At the r²SCAN level, B migration by the interstitial mechanism in WN in Pm-3m (at the highest saddle for diffusion in three dimensions, B next to 1 N) shows a shortest boron-nitrogen distance of 1.48 angstrom, a distance between the B atom and the closest W site of the perfect lattice of 1.52 angstrom and a B jump distance of 2.52 angstrom.
According to r²SCAN+rVV10//rev-vdW-DF2, the reaction SiH2I2* → SiHI2* + H* on Si-terminated PtSi(011) (axes b < a < c) precovered with 3.8 CH3 per nm² (slab area 1.58 × 10⁻¹⁴ cm² per cell) (remark: the same calculation in rev-vdW-DF2 missed its lab check on clean surfaces' barriers; any barrier to entering the layer is left out) has a transition-state level on the energy profile, with the gas-phase reactant as zero of -0.41 eV.
At the DD-PBE0 on HSE06 geometries level, Ga on Zr's site next to La on Zr's site in monoclinic ZrO2 in P21/c (charge -1, spin 1/2, about C1 symmetry, nucleus: Zr with 7 O at 2.02 to 2.34 Å, 2.14 Å from the atom with the most spin) (remark: this charge is never the stable one) shows a ⁹¹Zr nuclear quadrupole coupling constant (NQCC) of -28.2 MHz and an integrated spin magnetization in the atom's Voronoi volume of -0.001 electrons.
At the level of a mean-field microkinetic model on rev-vdW-DF2 (worse than guessing on published processes), the Ru(cymene)(chd)/H2O thermal ALD process for Ru on Ru(10-15) (doses: 10 Pa for 2 s then 100 Pa for 10 s, with 5 s purges, chd: 1,3-cyclohexadiene, cymene: p-cymene) (remark: this model missed its lab check; every site acts as a step edge in the model; the precursor already loosens a ligand as it lands; the model has no sink for the precursor's carbon, so any that stays limits growth; rests on which adsorbates are assumed to crowd each other; the precursor may go on decomposing, so the real window may end far lower; the film may be impure; by-products leave only because the model's crowding weakens their binding; the window has gaps) shows a T_low of the atomic layer deposition window, scanned from 50 to 400 °C of 150 °C.
At the r²SCAN level, Pt on Al's site in α-Al2O3 in R-3c (in its lowest form at each charge) (remark: the supercell may bias an open shell's anisotropy; not checked against measurements) shows a strain derivative of the defect formation energy, dE_f/dε, for biaxial tension in the (001) plane, q = -1, EF at the VBM of -419 meV/% and a dE^f/dε under [100] uniaxial tension, charge state -1, EF = EV of -148 meV/%.
At the r²SCAN+rVV10//rev-vdW-DF2 level, the reaction Rh(C2H4)2(Cp)* → Rh(C2H4)2* + (Cp)* on Rh(111) precovered with 5.1 H per nm² (slab area 1.57 × 10⁻¹⁴ cm² per cell) (remark: the same calculation in rev-vdW-DF2 missed its lab check on clean surfaces' barriers; the path may rise further; any barrier to entering the layer is left out; only an estimate, as no saddle converged; the slab's lower magnetic state isn't used) shows a transition-state level on the energy profile, with the gas-phase reactant as zero of -1.01 eV.
At the HSE06 level, a defect pair of a substitutional Li impurity at the Mg site and a substitutional Na impurity at the Mg site in magnesium oxide (lowest formation energy configuration for each q) (remark: the supercell may bias an open shell's anisotropy; not checked against measurements) shows a min. slope of formation energy vs. (001) biaxial tensile strain across orientational variants of the defect, q = -1, EF = VBM of -100 meV/%, a max. slope of formation energy vs. (001) biaxial tensile strain across orientational variants of the defect, q = -1, EF = VBM of -79 meV/%, a minimum ∂E_form/∂ε over orientations, uniaxial tension along [110] with lateral relaxation, charge state -1, Fermi level at Ev of -66 meV/% and an upper limit over orientations of the formation energy vs. tensile strain slope, uniaxial stress along [110], charge -1, Fermi energy at the valence band edge of -17 meV/%.
According to r²SCAN, ZrN in Fm-3m (under a constant hydrostatic pressure of 8 GPa, in tension along [111], other stresses relaxed, stress and strain counted from the hydrostatic state) has a lateral strain in the [1-10] direction at 1% elongation of -0.3 %, a lateral strain in the [1-10] direction at 2.5% elongation of -0.7 %, a lateral strain in the [1-10] direction at 5% elongation of -1.4 %, a lateral strain in the [1-10] direction at 7.5% elongation of -2.1 %, a lateral strain in the [1-10] direction at 10% elongation of -2.6 % and a lateral strain in the [1-10] direction at 12.5% elongation of -3.1 %.
According to r²SCAN on HSE06 geometries, a defect pair of a substitutional Be impurity at the Si site and a substitutional N impurity at the C site in 4H-silicon carbide (4H polytype, charge 0, spin 1/2, on the hexagonal site of C and the hexagonal site of Si, about Cs symmetry, nucleus: N with 3 Si at 1.85 Å and 1 Be at 1.89 Å, part of the defect, 3.25 Å from the atom with the most spin) has a ¹⁴N nuclear quadrupole coupling constant of -1.19 MHz and an integrated spin magnetization in the atom's Voronoi volume of 0.009 electrons.
According to transition-state theory on RPBE with r²SCAN+rVV10's prefactor, one Cu adatom at the triangular-microfaceted B step of the Os(0001) surface (remark: the same calculation in r2SCAN+rVV10 missed its lab check on barriers) has a per-path rate constant for interlayer hopping down the step at 25 °C of 720000 s⁻¹, a per-path rate constant for interlayer hopping down the step at 100 °C of 1.4e+07 s⁻¹, a per-path rate constant for interlayer hopping down the step at 250 °C of 4.2e+08 s⁻¹ and a per-path rate constant for interlayer hopping down the step at 400 °C of 2.8e+09 s⁻¹.
According to PBEsol on HSE06 geometries, an O vacancy (charge 0; 1.1 Å into the amorphous Al2O3 from the interface; nearest its centre are Al at 1.5 Å, Al at 1.7 Å and Zr at 2.0 Å) in a stack of amorphous ZrO2 on an amorphous Al2O3 substrate (remark: atoms' shifts narrowly missed their lab check; one small model of the interface) has a defect-induced initial-state Al 2p CLS of a single atom at 1.5 Å from the centre of the defect of -0.28 eV, a defect-induced initial-state Al 2p CLS of a single atom at 1.7 Å from the centre of the defect of -0.25 eV, a defect-induced initial-state Zr 3d CLS of a single atom at 2.0 Å from the centre of the defect of -0.24 eV, a defect-induced initial-state O 1s CLS of a single atom at 2.3 Å from the centre of the defect of 0.09 eV, a defect-induced initial-state O 1s CLS of a single atom at 2.4 Å from the centre of the defect of -0.39 eV and a defect-induced initial-state O 1s CLS of a single atom at 2.5 Å from the centre of the defect of 0.02 eV.
According to rev-vdW-DF2//r²SCAN+rVV10, the reaction Al* + 3 F* + 2 Ga(NMe2)3(g) → Al vacancy + AlF(NMe2)2(g) + 2 GaF(NMe2)2(g) at a top Al atom (originally bonded to 5 F) on α-AlF3(11-20) slab (periodic surface cell, 1.39 nm² in area) (remark: r2SCAN+rVV10 missed its lab check on which materials etch) has an overall reaction energy, normalised to the number of atoms removed of 4.05 eV.
At the TASK on r²SCAN geometries level, MgZnO2 (Pmc21) with 6.25% of the Mg sites occupied by Ga (1.3×10²¹ cm⁻³) (ordered alloy, periodically repeated neutral dopants, lattice constants fixed at the undoped r2SCAN values, no SOC) (remark: not checked against measurements) shows a dopant scattering strength for electrons 1.26 eV from the band edge at scattering vector 0.74 Å⁻¹, as rms matrix element times cell volume of 100 eV Å³.
According to PBEsol ΔSCF on r²SCAN+rVV10 geometries, a Si atom (in C2H9N2Si; bonded to H and 2 N, and to O of the surface) of the adsorbed product of the step O-SiH(NMe2)2* + NH3 → O-SiH(NH2)(NMe2)* + HNMe2 (earlier: SiH(NMe2)3 binds at O-H and loses NMe2 as HNMe2) on hydroxylated α-cristobalite SiO2(101) (single silanols, 4.9 OH/nm²) (coverage = 0.61/nm2) (remark: not checked against measurements; the product may have lower forms) has a Si 2p3/2 core-electron binding-energy shift relative to Si with H and 3 N neighbours in gas-phase SiH(NMe2)3 of 1.38 eV.
According to PBEsol, the band of the C-C stretch of CH bonded to two C (mixed with the bend of CH bonded to two C; the highest in wavenumber of 3 such; one mode per cell) at the reacting site after the step Si-H* + CoCp2 → Si-C5H5* + CoH(C5H5) on H-passivated Si(100)-2×1 surface made up of H–Si–Si–H dimers (computational cell 1.2 nm² in area) (remark: the product may have lower forms) has a harmonic normal-mode frequency of 1541 cm-1.
According to r²SCAN molecular dynamics, one impact of a neutral 25 eV He atom on HfO2(-111) (monoclinic, fluorinated, 18.3 F/nm²) (incidence along the surface normal, impact parameter 1.14 Å with respect to F at height 1.0 Å and 1.30 Å with respect to Hf at depth 0.5 Å, surface temperature 0 K, depth counted downward from the top host atom) (remark: one trajectory, not a mean) has a distance from the impinging particle to its closest neighbor after 0.4 fs of simulation time of 2.79 angstrom, a distance from the impinging particle to its closest neighbor after 2.2 fs of simulation time of 2.21 angstrom, a distance from the impinging particle to its closest neighbor after 4.1 fs of simulation time of 1.69 angstrom, a distance from the impinging particle to its closest neighbor after 6.1 fs of simulation time of 1.32 angstrom, a distance from the impinging particle to its closest neighbor after 8.1 fs of simulation time of 1.35 angstrom and a distance from the impinging particle to its closest neighbor after 10.2 fs of simulation time of 1.69 angstrom.
According to r²SCAN+rVV10//rev-vdW-DF2, atomic Cl adsorbed on Ni-terminated δ-Ni2Si(100) (axes b < a < c) precovered with 3.8 SiCl per nm² (slab area 1.05 × 10⁻¹⁴ cm² per cell) (remark: the same calculation in rev-vdW-DF2 missed its lab check on clean surfaces) has an Ead (negative = bound) of -3.52 eV and a change in adsorption energy relative to the clean surface (positive = weaker binding) of 0.16 eV.
At the HSE06 level, H in an interstitial position in zircon (ZrSiO4) (charge 0, spin 1/2, about C1 symmetry, nucleus: O with 1 Si at 1.61 Å and 2 Zr at 2.21 to 2.22 Å, 2.22 Å from the atom with the most spin) (remark: this charge is never the stable one) shows a principal component of A(¹⁷O) with the smallest absolute value of 2.23 MHz, a principal component of A(¹⁷O) with the second-largest magnitude of 7.34 MHz, a largest-magnitude principal value of the ¹⁷O hyperfine tensor of 7.76 MHz and a core-polarisation term of the isotropic ¹⁷O HFCC of 0.57 MHz.
At the HSE06 level, a substitutional Sn impurity at the Mo site in alpha-molybdenum ditelluride shows a zero-phonon line for electron capture in charge state 0 of 0.77 eV, a relaxation energy for electron capture in charge state 0 of 0.02 eV, a photoluminescence peak energy for radiative recombination of a conduction-band electron with the defect in charge state 0 of 0.75 eV and a free-to-bound emission linewidth at 300 K (electron capture in charge state 0) of 0.07 eV.
At the r²SCAN+rVV10 on r²SCAN geometries level, interstitial Ga in amorphous La2O3 (charge state +3, EF at midgap, averaged over the lowest-energy site of each cell) (remark: not checked against measurements; a learned potential made the glass; the glass settled further in some cells) shows a formation energy in the Ga-rich limit (bulk Ga reference) of -1.67 eV and a dissolution energy with respect to a free Ga atom of -4.70 eV.
According to r²SCAN, an O atom (bonded to 1 In and 3 Zn at 1.93 to 2.13 Å) in amorphous In-Zn oxide (In:Zn = 1:3) (defect-free, quenched sample 5) (remark: such values missed their lab check; a learned potential made the glass) has a ¹⁷O quadrupole coupling constant (C_Q) of 1.65 MHz and a quadrupolar asymmetry of 0.37.
According to DD-r²SCAN, a defect pair of substitutional Bi and substitutional P in germanium (spin magnetic moments of 1 and 0 μB in charge states +1 and 0, respectively) (remark: one charge is never the lowest (negative U); it has rearranged away from the named sites; one vibration describes it poorly; from an extrapolated curve; such barriers missed their lab check, and real ones can be far lower) has a classical e⁻ capture barrier (CCD curve crossing, q_initial = +1) of 0.02 eV, an electron capture barrier from Marcus theory (initial charge state +1) of 0.00 eV and an Eb (Marcus), hole capture, q = 0 of 0.04 eV.
At the binary-encounter-Bethe (BEB) theory on G0W0 levels//ωB97X-D3(BJ) level, gaseous GaClBr (name: bromochlorogallium) (remark: not checked against measurements) shows an electron energy at the ionization cross section maximum of 65 eV.
According to RPBE//rev-vdW-DF2, the reaction SiH3Cl* → SiH3* + Cl* on Ni/Si-terminated NiSi(111) precovered with 1.9 (Cp) per nm² (1.54 nm² cell) (remark: not checked against measurements; an adsorbed state may be short-lived) has a ΔE_rxn (species adsorbed separately) of -1.41 eV.